First-principles data

Within r2SCAN+rVV10, bis(diethylamino)silane adsorbed on a full inhibitor layer of (dimethylamino)trimethylsilane (bound by SiMe3(NMe2) → SiC5H14N* + ½ H2; 2.0 per nm²), less one molecule per cell, on bare Mo(110) (1.54 nm² cell) is found to have a shortest distance from the molecule's H to the surface's Mo of 1.82 Å, a shortest distance from the molecule's Si to the surface's Mo of 2.53 Å, a height of the precursor's Si above the undisturbed layer's top heavy atom of -2.8 Å and a net Bader charge of the adsorbed molecule of -0.75 e.